Simulation summary

Q: What does MACE-MPA-0 (machine-learned potential) give for the (11-20) InAlPAs surface [R3m] (10.3 Å thick)?
A: The specific surface energy is 0.50 J m-2.

Q: What does MACE-MPA-0 (machine-learned potential) give for the (1 0 0) HInO2 surface [Pmn2_1] (6.7 Å thick)?
A: The specific surface energy is 1.06 J m-2.

Task: estimate the revPBE+D3 result for the (1 1 0) aluminum antimonide surface [F-43m] (8.7 Å thick) (remark: doubtful: it includes the strain energy of another functional's geometry).
Answer: specific surface energy 0.73 J m-2

Q: What does DFT-LDA give for the (1 1 1) L12 Cu3Pt surface (6.5 Å thick) (remark: doubtful: it includes the strain energy of another functional's geometry)?
A: The specific surface energy is 2.16 J m-2.

Q: What does vdW-DF-C09 give for the (1 1 0) rocksalt yttrium nitride surface (5.2 Å thick) (remark: doubtful: it includes the strain energy of another functional's geometry)?
A: The specific surface energy is 2.97 J m-2.

Task: estimate the MACE-MPA-0+D3(BJ) (machine-learned potential) result for the (11-20) surface of CsRbClI [R3m] (10.2 Å film).
Answer: specific surface energy 0.30 J m-2

Q: What does PET-OMAD-S (machine-learned potential) give for the (10-10) surface of MgYGa [P-62m] (18.5 Å film)?
A: The specific surface energy is 1.28 J m-2.

Task: estimate the PW91 result for the (1 0 0) Ni3Fe surface [I4/mmm] (7.0 Å thick) (remark: doubtful: it includes the strain energy of another functional's geometry).
Answer: specific surface energy 2.54 J m-2